Computed values

We ran r2SCAN meta-GGA on BaP (Fm-3m) and found that its theoretical bandgap energy is 0.00 eV.